* CeHI2 (space group P63/mmc): rVV10 total magnetic moment per atom 0.2 Bohr magnetons per atom
* SrRuFeGe2 (space group F222): BEEF-vdW total magnetic moment per atom 0.4 Bohr magnetons per atom
* Ru2Ni2Co (space group Immm): r2SCAN total magnetic moment per atom 0.6 Bohr magnetons per atom
* MnMgC2O6 (space group R-3): HSE06 total magnetic moment per atom 0.5 Bohr magnetons per atom
* VPd2Ag (space group I4/mmm), on the lattice of VPd2Cu: PBEsol total magnetic moment per atom 0.0 Bohr magnetons per atom
* Mg3Mn3Se4Te2 (space group P3m1): AM05+U+SOC (remark: not the ground state) total magnetic moment per atom 1.2 Bohr magnetons per atom
* Fe8Co2InSn (space group I4/mmm): HSE06 (remark: doubtful: it relaxed to a cell whose proportions differ from the given one's by over 8%) total magnetic moment per atom 2.3 Bohr magnetons per atom
* GaPV2O8 (space group C2/m), on the lattice of AlGaV2O8: HSE06 total magnetic moment per atom 0.2 Bohr magnetons per atom